ωB97X-D3(BJ) run on the transition state of the gas-phase protolysis TiI4 + CH3CH2OH → Ti(CH3CH2O)I3 + HI, singlet path finished: Ti-I distance (breaking bond) = 3.12 Å, Ti-I Mayer bond order (breaking bond) = 0.43, H-O distance (breaking bond) = 1.35 Å, H-O Mayer bond order (breaking bond) = 0.24, Ti-O distance (forming bond) = 1.85 Å, Ti-O Mayer bond order (forming bond) = 0.82